DFT results

PBEsol run on Cs2Cu2TiSe4 (cesium copper titanium selenide) in No. 132, at 1 GPa (remark: doubtful) finished: hole conductivity effective mass (directional harmonic mean) = 1.657 m_0
r2SCAN run on paratellurite (TeO2), -3.6% uniaxial strain along [110], other dimensions held finished: hole conductivity effective mass (directional harmonic mean) = 1.777 m_0, strain-induced change in total energy = 8.540 meV atom⁻¹, uniaxial stress (+ tensile, − compressive) = -5.062 GPa
PBEsol run on AgCu2Al3O6 (silver copper aluminum oxide) in No. 12, -1% biaxial strain in the (001) plane finished: hole conductivity effective mass (directional harmonic mean) = 1.387 m_0, strain-induced change in total energy = 1.544 meV atom⁻¹, average in-plane stress (tensile positive) = -2.214 GPa
PBE run on MgCdZnTe3 (magnesium cadmium zinc telluride) in No. 156, +1% biaxial strain in the (0001) plane, other dimensions held finished: hole conductivity effective mass (directional harmonic mean) = 0.222 m_0, strain-induced change in total energy = 1.714 meV atom⁻¹, average in-plane stress (tensile positive) = 0.807 GPa
r2SCAN run on SnS2, sheet, +3% biaxial strain in its plane (remark: doubtful) finished: hole conductivity effective mass (directional harmonic mean) = 1.850 m_0
GFN1-xTB (tight binding) run on 10H-SiC in P3m1, at 10 GPa finished: hole conductivity effective mass (directional harmonic mean) = 1.061 m_0 [lab value: SiC (α, hexagonal, P63mc) at ambient pressure: hole mass = 1 m_e]
vdW-DF-cx run on Mg2CdZn3O6 (magnesium cadmium zinc oxide) in No. 8 finished: hole conductivity effective mass (directional harmonic mean) = 0.732 m_0
LDA run on Zr2GeSiO8 in P-4m2 (remark: doubtful) finished: hole conductivity effective mass (directional harmonic mean) = 2.857 m_0
RPBE run on Mg2CdZnSe4 (magnesium cadmium zinc selenide) in No. 99 finished: hole conductivity effective mass (directional harmonic mean) = 0.496 m_0
r2SCAN run on Ga3TeSeS, freestanding sheet, +3% biaxial strain in its plane finished: hole conductivity effective mass (directional harmonic mean) = 2.331 m_0, strain-induced change in total energy = 15.36 meV atom⁻¹, mean in-plane 2D stress (positive = tensile) = 2.535 N/m
PBE run on SnGeSi2O8 in No. 71 finished: hole conductivity effective mass (directional harmonic mean) = 1.498 m_0
PBE run on Ga6AlInP8 (gallium aluminum indium phosphide) in No. 6, +1.6% uniaxial strain along [010], other dimensions held finished: hole conductivity effective mass (directional harmonic mean) = 0.249 m_0, strain-induced change in total energy = 2.355 meV atom⁻¹, uniaxial stress (+ tensile, − compressive) = 2.234 GPa
PBEsol run on La5YO9 in Cm, -1.2% biaxial strain in the (010) plane (remark: doubtful) finished: hole conductivity effective mass (directional harmonic mean) = 2.373 m_0
LDA run on Rb2TeCl3I3 in No. 160 finished: hole conductivity effective mass (directional harmonic mean) = 0.951 m_0
LDA run on ordered Sn0.25Ge0.75Se in No. 6, -3.6% uniaxial strain along [010] finished: hole conductivity effective mass (directional harmonic mean) = 0.329 m_0
r2SCAN run on SnZrSe4 (tin zirconium selenide) in No. 82 finished: hole conductivity effective mass (directional harmonic mean) = 0.879 m_0
LDA (VWN) run on Cd3Bi2S2Cl8 in C2/m finished: hole conductivity effective mass (directional harmonic mean) = 1.684 m_0
mBJ run on HfSiC2 in No. 186 finished: hole conductivity effective mass (directional harmonic mean) = 0.630 m_0
PBE run on Mg2HgTe3 in Imm2 finished: hole conductivity effective mass (directional harmonic mean) = 0.276 m_0
PBE+D3 run on AlB3N4 in No. 44, at 4 GPa (remark: doubtful) finished: hole conductivity effective mass (directional harmonic mean) = 1.121 m_0
LDA run on Ge2SbAsTe5 in No. 156 (remark: doubtful: the gap is so narrow that the bands may be inverted) finished: hole conductivity effective mass (directional harmonic mean) = 0.038 m_0
PBEsol run on Al5PAs4 in I-4m2, on the lattice of Ga5PAs4 finished: hole conductivity effective mass (directional harmonic mean) = 0.243 m_0
PBE run on Ca2ZrTiO6 (calcium zirconium titanium oxide) in No. 123 (remark: doubtful) finished: hole conductivity effective mass (directional harmonic mean) = 1.504 m_0
optB88-vdW run on WMoSe4 in C2/m, -4.5% uniaxial strain along [010], other dimensions held finished: hole conductivity effective mass (directional harmonic mean) = 0.976 m_0
PBE run on defect chalcopyrite CdAl2S4 in No. 82, at 4 GPa (remark: doubtful) finished: hole conductivity effective mass (directional harmonic mean) = 0.616 m_0
PBEsol run on Ga5AlP6 (gallium aluminum phosphide) in No. 156, +2.25% shear strain between [0001] and [1-100] (remark: doubtful: the result may have an error that comes from the set-up or the analysis) finished: hole conductivity effective mass (directional harmonic mean) = 0.251 m_0
PBEsol run on NaLiAg2In4S8 in No. 5, +4.5% biaxial strain in the (001) plane finished: hole conductivity effective mass (directional harmonic mean) = 0.452 m_0, strain-induced change in total energy = 21.27 meV atom⁻¹, average in-plane stress (tensile positive) = 3.148 GPa
LDA run on KLiTa2O6 in R3 (remark: doubtful) finished: hole conductivity effective mass (directional harmonic mean) = 1.965 m_0
PBEsol run on InGa2N3 in C2221 finished: hole conductivity effective mass (directional harmonic mean) = 0.249 m_0
revPBE+D3(BJ) run on Sb2AsPO10 in No. 5, -0.75% uniaxial strain along [001] finished: hole conductivity effective mass (directional harmonic mean) = 2.719 m_0
GLLB-SC run on HfSnTe2Se2 in No. 5 finished: hole conductivity effective mass (directional harmonic mean) = 0.725 m_0
PBE run on GeSi3O8 in Cmmm, -1.5% uniaxial strain along [010] finished: hole conductivity effective mass (directional harmonic mean) = 1.281 m_0, strain-induced change in total energy = 3.152 meV atom⁻¹, uniaxial stress (+ tensile, − compressive) = -7.596 GPa